Computed values

At the DD-RSH-CAM with spin-orbit coupling level, chalcopyrite lithium gallium telluride shows a calculated DD-RSH-CAM minimum direct gap minus fundamental gap of 0.10 eV.
At the DD-RSH-CAM with spin-orbit coupling level, ordered CdSe0.8S0.2 (P3m1, no. 156) shows a calculated DD-RSH-CAM minimum direct gap minus fundamental gap of 0.00 eV.
According to DD-RSH-CAM with spin-orbit coupling, Cu2CdSiSe4 (I-42m, no. 121) has a calculated DD-RSH-CAM minimum direct gap minus fundamental gap of 0.00 eV.
According to DD-RSH-CAM with spin-orbit coupling, Zn3In2Te6 (C2, no. 5) has a calculated DD-RSH-CAM minimum direct gap minus fundamental gap of 0.00 eV.
At the DD-RSH-CAM with spin-orbit coupling level, calcium lanthanum sulfide (I-42d, no. 122) shows a calculated DD-RSH-CAM minimum direct gap minus fundamental gap of 0.00 eV.
At the DD-RSH-CAM with spin-orbit coupling level, wurtzite-stannite copper zinc silicon sulfide shows a calculated DD-RSH-CAM minimum direct gap minus fundamental gap of 0.00 eV.
At the DD-RSH-CAM with spin-orbit coupling level, fersmite (calcium metaniobate) shows a calculated DD-RSH-CAM minimum direct gap minus fundamental gap of 0.06 eV.
At the DD-RSH-CAM with spin-orbit coupling level, ScSbTe3 (Pnma, no. 62) shows a calculated DD-RSH-CAM minimum direct gap minus fundamental gap of 0.03 eV.
According to DD-RSH-CAM with spin-orbit coupling, ordered Ga0.25Al0.75N (Pm, no. 6) has a calculated DD-RSH-CAM minimum direct gap minus fundamental gap of 0.00 eV.
According to DD-RSH-CAM, pseudobrookite-type magnesium dititanate has a calculated DD-RSH-CAM minimum direct gap minus fundamental gap of 0.06 eV.
According to DD-RSH-CAM with spin-orbit coupling, AlGeSe3 (P-31m) has a calculated DD-RSH-CAM minimum direct gap minus fundamental gap of 0.35 eV.
According to DD-RSH-CAM with spin-orbit coupling, Ag2GaBSe4 (I-4, no. 82) has a calculated DD-RSH-CAM minimum direct gap minus fundamental gap of 0.00 eV.
At the DD-RSH-CAM with spin-orbit coupling level, H-lanthanum borate (P21/m, no. 11) shows a calculated DD-RSH-CAM minimum direct gap minus fundamental gap of 0.33 eV.
According to DD-RSH-CAM with spin-orbit coupling, Mg2CdTeS2 (Cmc21, no. 36) has a calculated DD-RSH-CAM minimum direct gap minus fundamental gap of 0.00 eV.
At the DD-RSH-CAM with spin-orbit coupling level, Sr3Sc2Ge3O12 (Ia-3d, no. 230) shows a calculated DD-RSH-CAM minimum direct gap minus fundamental gap of 0.00 eV.
At the DD-RSH-CAM with spin-orbit coupling level, Ge2TeSe2 (Cc, no. 9) shows a calculated DD-RSH-CAM minimum direct gap minus fundamental gap of 0.26 eV.
At the DD-RSH-CAM with spin-orbit coupling level, CdSiAsP (I212121, no. 24) shows a calculated DD-RSH-CAM minimum direct gap minus fundamental gap of 0.00 eV.
At the DD-RSH-CAM with spin-orbit coupling level, Ca2In2S5 (P-3m1, no. 164) shows a calculated DD-RSH-CAM minimum direct gap minus fundamental gap of 0.00 eV.
At the DD-RSH-CAM with spin-orbit coupling level, YZnPO (R-3m) shows a calculated DD-RSH-CAM minimum direct gap minus fundamental gap of 0.05 eV.
According to DD-RSH-CAM with spin-orbit coupling, RbAlSiO4 (Pna21, no. 33) has a calculated DD-RSH-CAM minimum direct gap minus fundamental gap of 0.00 eV.
At the DD-RSH-CAM with spin-orbit coupling level, alpha-bismuth(III) oxide (P21/c, no. 14) shows a calculated DD-RSH-CAM minimum direct gap minus fundamental gap of 0.21 eV.
According to DD-RSH-CAM with spin-orbit coupling, ordered Mg0.25Zn0.75O (Cm, no. 8) has a calculated DD-RSH-CAM minimum direct gap minus fundamental gap of 0.00 eV.
At the DD-RSH-CAM with spin-orbit coupling level, Ga2Ge4O11 (P-1, no. 2) shows a calculated DD-RSH-CAM minimum direct gap minus fundamental gap of 0.00 eV.
According to DD-RSH-CAM with spin-orbit coupling, In2AlP3 (Imm2, no. 44) has a calculated DD-RSH-CAM minimum direct gap minus fundamental gap of 0.00 eV.